* rutile titanium(IV) oxide [P4₂/mnm, No. 136], Ta on the Ti site, charge 0, spin 1/2, about C2v symmetry, nucleus: Ti with 6 O at 1.86 to 2.03 Å, 2.86 Å from the atom with the most spin, the lower in isotropic coupling's size of 2 such: r2SCAN on HSE06 geometries (remark: hardly checked against measurements for such a metal; the defect's images may have set the spin's place; the orbital term is left out, and may be large; in a test radical the isotropic part was over 25% off the all-electron value) ⁴⁷Ti anisotropic hyperfine coupling b (A∥ = a + 2b) -1.51 MHz
* amorphous gallium zinc oxide with an atomic Ga:Zn ratio of 5:1, O atom (bonded to 3 Ga; 3.79 Å from the defect) at interstitial H (charge -1; as a hydroxyl; nearest metals Ga at 2.3 Å, Zn at 2.4 Å, Ga at 2.6 Å, Ga at 3.1 Å and Zn at 3.2 Å): HSE06 on r2SCAN geometries (remark: such values missed their lab check; a learned potential made the glass; metals trap two of the electrons) NQCC C_Q for ¹⁷O 6.69 MHz
* gaseous Cu(acac)(PH3), name: (acetylacetonato)(phosphine)copper: G0W0@ωB97X-D3(BJ)//ωB97X-D3(BJ) (remark: not checked against measurements) binding energy of occupied level 7, counted from the highest, with levels of like energy grouped 10.4 eV, binding energy of occupied level 8, counted from the highest, with levels of like energy grouped 11.8 eV, binding energy of occupied level 9, counted from the highest, with levels of like energy grouped 12.5 eV, binding energy of occupied level 10, counted from the highest, with levels of like energy grouped 12.6 eV, binding energy of occupied level 11, counted from the highest, with levels of like energy grouped 13.3 eV, binding energy of occupied level 12, counted from the highest, with levels of like energy grouped 13.9 eV
* cubic CoSi₂ (cobalt disilicide) [Fm3̄m, No. 225], B bound to the Si vacancy, B coordinated by 4 Co and 3 Si, vacancy formation energy included, B from B₂H₆ releasing H₂, removed Si referenced to elemental Si: PBEsol on rescaled r2SCAN geometries (remark: not checked against measurements) dissolution energy neglecting zero-point vibrations 1.98 eV, zero-point-corrected dissolution energy (zero-point term from r²SCAN) 1.63 eV
* Mo on the Ti site at the (131) twin boundary in C54 TiSi₂, boundary solute density of one atom per 0.73 nm², a, b and c assigned from shortest to longest axis: RPBE (remark: not checked against measurements) solute-induced change in the work of separation per solute atom in the Rice-Wang model, lowest-energy site on either fracture surface (negative = embrittling) -0.14 eV
* Si(100)-(2×1), with one NH2 and one H on each dimer, and every NH2 on the same side of the row, etch step (*Si)2(*SiH)Si(NH2) + HCl(g) → (*Si)2SiCl(NH2) + *SiH2 (HCl breaking the Si-Si dimer bond), 1.18 nm² cell: HSE06-D3(BJ)//r2SCAN+rVV10 with a ωB97M-V cluster correction (remark: r2SCAN+rVV10 missed its lab check on barriers; a higher saddle may lie on the way; a proton is already shared or passed in the adsorbed state) E_act (adsorbed reactants → TS) 1.68 eV
* amorphous In-Ga-Zn oxide (In:Ga:Zn = 2:3:1), Zn atom (bonded to 4 O; 3.70 Å from the defect) at interstitial H (charge -1; as H on metal; nearest metals In at 1.8 Å, Zn at 1.9 Å, Ga at 2.3 Å, In at 2.6 Å and In at 3.5 Å): HSE06 on r2SCAN geometries (remark: such values missed their lab check; a learned potential made the glass; usually not the lowest form at this charge; includes a lasting rearrangement of the glass) ⁶⁷Zn C_Q -14.5 MHz
* amorphous indium gallium oxide with an atomic In:Ga ratio of 1:5, Ga atom (bonded to 6 O; 2.67 Å from the defect) at interstitial H (charge +1; as a hydroxyl; nearest metals Ga at 2.5 Å, In at 2.6 Å, Ga at 2.6 Å, In at 2.6 Å and Ga at 2.7 Å): HSE06 on r2SCAN geometries (remark: such values missed their lab check; a learned potential made the glass) ⁷¹Ga QCC (C_Q) 9.2 MHz
* 4H-SiC [P63mc], As on Si's site next to Cl on C's site, on the hexagonal site of C and the hexagonal site of Si, net spin 0 μB at charge 0 and 1 μB at charge -1: HISS (remark: depends on the cell's size; such values missed their lab check) vertical excitation energy from the defect level to the CBM, initial charge state -1 0.97 eV, vertical transition energy for radiative hole capture, initial charge state -1 2.71 eV
* monoclinic InGaZnO₄ (indium gallium zinc oxide) [P2/m, No. 10], pair made of Li on the Zn site and a Zn-on-Ga antisite, Ga and Zn ordered in rows, charge -1, spin 1/2, about C1 symmetry, nucleus: O with 1 Li at 1.95 Å and 3 In at 2.12 to 2.14 Å, 2.81 Å from the atom with the most spin: r2SCAN on HSE06 geometries (remark: in a test radical the isotropic part was over 25% off the all-electron value) Fermi contact hyperfine coupling a_iso of ¹⁷O -9.84 MHz, uniaxial hyperfine constant b of the oxygen-17 nucleus (A∥ = a + 2b) -7.49 MHz
* a 6-layer stack of MoS2 in AbA BcB CaC BcB AbA BcB stacking, sites lettered from the bottom, anions in capitals: LDA (remark: not checked against measurements) VBM relative to the vacuum level above -5.377 eV, conduction-band minimum (CBM) measured from the upper-surface vacuum level -4.619 eV
* quartz-type germanium oxide, pair made of N on the O site and Y on the Ge site, lowest formation energy configuration for each q: r²SCAN (remark: not checked against measurements) relaxation volume ΔV_rel of the 0 charge state 19.9 Å³
* α-quartz silicon(IV) oxide, pair made of S on the O site and Sn on the Si site, total spin moment of 1 μB in the +3 charge state and 0 μB in the +2 charge state, with a metastable structure in the +2 charge state: DD-r2SCAN (remark: it has rearranged away from the named sites; one charge is never the lowest (negative U); an unsure charge correction) triple donor level (2+/3+) above Ev 3.30 eV, triple donor level (2+/3+) below Ec 7.28 eV
* antimonselite (antimony(III) selenide), Cl interstitial: DD-RSH-CAM shortest Cl–Sb bond length, q = -1 2.82 Å
* the aqueous cleavage of the Si-H bond of SiH(SiH3)2-H (a cluster model of silicon) by HF, 6 further explicit waters, etchant at 1 mol/L, associative path: PBE0-D3(BJ)/SMD//B3LYP-D4 (remark: this method missed its lab check) overall free-energy barrier ΔG‡ (25 °C, largest climb from the reactants or any earlier minimum) 80.2 kJ mol⁻¹, log₁₀(k_TST/s⁻¹) per bond (25 °C, [etchant] = 1 M) -1.3
* a-In–Ga–Zn–O with cation ratio In:Ga:Zn = 2:1:3, In atom (with a share of the trapped electrons; neighbours O at 2.17, 2.21 and 2.23 Å; nearest metal Zn at 2.85 Å; 1.56 Å from the defect) at an O vacancy holding one H (charge -1; as H on metal; the missing O was bonded to 1 In and 3 Zn; nearest metals In at 1.6 Å, Zn at 2.0 Å, Zn at 2.0 Å, Zn at 2.2 Å and Zn at 3.1 Å): HSE06 ΔSCF on r2SCAN geometries (remark: not checked against measurements; a learned potential made the glass; it may ionize in a larger cell; metals trap two of the electrons, and in HSE06 such forms are almost never as stable as charge +1; without the cell's charged background, about 0.2 eV higher per unit of positive charge) In 3d core-level shift (CLS) from the mean In binding energy in the pristine film -0.20 eV
* alpha-Al2O3 [R-3c], C on O's site next to Si on Al's site, charge 0, spin 1/2, about C1 symmetry: PBEsol on HSE06 geometries net spin magnetization summed over all Al sites 0.09 electrons, net spin magnetization summed over all C sites 0.70 electrons, net spin magnetization summed over all O sites 0.20 electrons, net spin magnetization summed over all Si sites 0.01 electrons
* N_O centre near the interface of Al₂O₃-capped Al₀.₂₅Ga₀.₇₅N(0001), 4.5 Å into amorphous Al₂O₃ from interface 2 (N face, (0001̄), of Al₀.₂₅Ga₀.₇₅N), site bonded to 3 Al: HSE06 (remark: one site in one model) net spin moment of the cell at charge +1 2 μ_B, distance from the N atom to its nearest bonded neighbor, Al, in the +1 charge state 1.936 Å, Q(N) from IAO analysis, charge state +1 -0.31 e, largest Hirshfeld-projected spin on any one atom, an N atom, charge state +1 1.60 μ_B
* adsorbate-free cubic-phase TaN(100) with structural distortion, surface Ta atom (bonded to 5 N, and to Cl of the adsorbate; 0.6 Å below the adsorbate-free surface's top heavy atom; one of 2 alike) beside intact adsorbed SiH2Cl2, 0.65 nm⁻² coverage: PBEsol ΔSCF on r2SCAN+rVV10 geometries (remark: its lab check passed, but had no case like this; the thin slab distorts; the surface is metastable, as it has a lower form; the slab is probably too thin, so it may be 0.4 eV off; at best metastable, as a reacted form is lower) Ta 4f7/2 CLS relative to the substrate component -0.15 eV
* CH₃CH₂OH* → CH₃CH₂O* + H* on Ru(0001) with 1.9 chd per nm², 1.59 nm² cell, chd: 1,3-cyclohexadiene: harmonic transition-state theory on RPBE//rev-vdW-DF2 (remark: any barrier to entering the layer is left out) log10 of the reactive sticking coefficient at 300 °C, neglecting site blocking by the layer -10.6
* cubic diamond (carbon), pair made of substitutional B and substitutional O, charge 0, spin 1/2, about Cs symmetry, nucleus: C with 3 C at 1.48 Å, with the most spin: PBEsol on HSE06 geometries ¹³C Fermi contact term a 110 MHz, ¹³C anisotropic hyperfine parameter b (A∥ = a + 2b) 71.5 MHz, atomic spin population (Voronoi partitioning) 0.605 electrons
* clean Si(001)-2x1 with its in-plane lattice constant changed by −3.0%, reaction In (second layer) + Si (top layer) → In (top layer) + Si (second layer) (direct exchange between the top two layers; the two bonded atoms swap places directly, with no adatom or vacancy to help), 2.22 nm² surface cell: transition-state theory on r2SCAN+rVV10 (remark: not checked against measurements; the surface rearranged as it relaxed) base-10 logarithm of the rate constant (s⁻¹) at 400 °C, with an intermediate as the initial state 8.3, base-10 logarithm of the rate constant (s⁻¹) at 600 °C, with an intermediate as the initial state 9.5, base-10 logarithm of the rate constant (s⁻¹) at 800 °C, with an intermediate as the initial state 10.2, base-10 logarithm of the rate constant (s⁻¹) at 1000 °C, with an intermediate as the initial state 10.7
* aqueous-phase reaction of F⁻ with Si(SiH₃)(OH)₂-SiH₃ (Si cluster model) that breaks the Si-Si bond, associative pathway, 4 additional explicit waters, etchant concentration 1 mol/L: ωB97M-V/C-PCM//B3LYP-D4 (remark: this method missed its lab check) complexation free energy at 25 °C (reactant complex minus separated reactants) 4.1 kJ mol⁻¹, Gibbs energy of activation Δ‡G for TS1 measured from the isolated reactants (formation of the Si-F bond, 25 °C) 35.9 kJ mol⁻¹, free energy of intermediate 1 (adduct) at 25 °C with respect to the separated reactants 18.9 kJ mol⁻¹, Gibbs free energy of TS2 (Si–Si bond cleavage) relative to the separated reactants at 25 °C 28.1 kJ mol⁻¹, Gibbs free energy change at 25 °C from the separated reactants to the second intermediate, with the bond broken and a new group bonded to the central atom 11.7 kJ mol⁻¹, G(product complex) − G(separated reactants) at 25 °C -94.2 kJ mol⁻¹
* the aqueous cleavage of the Ge-O bond of Ge(OH)3-OGe(OH)3 (a cluster model of GeO2) by F⁻, no further explicit waters, etchant at 1 mol/L, associative path: PBE0-D3(BJ)/SMD//B3LYP-D4 (remark: this method missed its lab check; the vibrations don't confirm a saddle; with so few waters the separated reactants lie too high, so the etchant seems too reactive) Gibbs energy of the Ge–O cleavage transition state (TS2) at 25 °C measured from the reactants at infinite separation -20.1 kJ mol⁻¹